First-principles data

[HISS] O vacancy near the amorphous La₂O₃/amorphous HfO₂ interface, 4-coordinated site (all La) in amorphous La₂O₃, 4.9 Å away from interface 1 (remark: one site in one model; not converged with the cell's size; the same calculation in HSE06 missed its lab check): effective correlation energy U (negative for negative-U behavior), charge state 0 = 0.64 eV
[r²SCAN+rVV10] a-HfSiO₄, reaction Si-O + HBr → Si-Br + H-O of one molecule with one Si-O bond, at one 1.61 Å bond between the attacked Si (bonded to 4 O) and the leaving O (bonded to 1 Si and 1 Hf, bond angle 109°), selected for its low transition state (remark: a learned potential made the glass; other bonds change too; the molecule is no longer intact at the start): zero-point correction ΔE_ZPE for the intact molecule adjacent to the bond before reaction (vs. isolated molecule and pristine glass) = 0.13 eV
[RPBE//rev-vdW-DF2] surface reaction Co(CH₃CH(CH₃)NC(CH₂)NCH(CH₃)CH₃)_ads → Co_ads + CH₃CH(CH₃)NC(CH₂)NCH(CH₃)CH₃_ads on Co/Si-terminated CoSi₂(110) (remark: this method puts whole depositions too far uphill): reaction energy with each species adsorbed separately = -0.36 eV
[r²SCAN] GaAs, Li–Si complex (Liᵢ–Si_As), charge state 0: QTAIM charge of a single Ga atom 5.5 Å away from the defect centre = 0.68 e
[r²SCAN+rVV10//rev-vdW-DF2] SiH₄* + F* → SiH₃* + HF* on Rh(111) (11.9 F/nm² precoverage), A = 1.01 nm² (remark: the same calculation in rev-vdW-DF2 missed its lab check on clean surfaces' barriers; an adsorbed state may be short-lived; a lower path, on which other bonds change too, may exist; the slab's lower magnetic state isn't used): ETS − E(separately adsorbed products) = 2.39 eV
[PBE0-D3(BJ)//ωB97X-D3(BJ)] the gas-phase dissociative electron attachment e⁻ + La(NHMe)3 → La(NHMe)2⁻ + NHMe (remark: not checked against measurements): thermochemical onset at 0 K = 2.94 eV
[HSE06 on r²SCAN geometries] amorphous Ga-Zn oxide (Ga:Zn = 1:1), Ga atom (bonded to 4 O; 3.78 Å from the defect) at an O vacancy (charge 0; the missing O was bonded to 1 Ga and 2 Zn; nearest metals Ga at 1.4 Å, Zn at 1.5 Å, Zn at 1.8 Å, Ga at 3.3 Å and Ga at 3.4 Å) (remark: such values missed their lab check; a learned potential made the glass): NQCC C_Q for Ga-71 = -17.1 MHz
[r²SCAN with half a core hole] amorphous In-Ga oxide (In:Ga = 3:1), O atom (neighbours Ga at 1.94 Å (which has 5 O), In at 2.17 Å (6 O), In at 2.26 Å (5 O), In at 2.26 Å (5 O)), defect-free, quenched sample 8, 1 eV broadening, energy scale calibrated to ZnO's measured peak (remark: not checked against measurements; a learned potential made the glass): O K-edge XAS peak cross-section (1st of 4 peaks) = 1.12 Mb, maximum cross-section σ_max of O K-edge absorption peak 2 of 4 = 0.91 Mb, O K-edge XANES intensity at the top of peak 3 of 4 (as a cross section) = 0.91 Mb, O K-edge XAS intensity at the top of peak 4 of 4 (as a cross section) = 0.49 Mb